half-Heusler yttrium platinum bismuthide, Ni on the Pt site (Ni_Pt), 1 in 8 / PBEsol (remark: doubtful) / substitution energy: 1.1 eV
(100)-oriented trirutile magnesium tantalate surface, 9.5 Å film / PBEsol / E_vac − E_CBM: 4.9 eV
Rb3Bi, slab model of the (0001) surface, about 12 Å thick, with Cs for the outermost Rb / SCAN / calculated minimum direct energy gap: 0.437 eV
(110)-oriented full-Heusler NbFe2Al surface (Fm-3m, #225), 8.4 Å film / PBE (remark: doubtful) / mean distance to the closest neighbouring atom: 2.487 Å / slab thickness between the outermost nuclei: 6.484 Å / minimum distance between any two atoms: 2.429 Å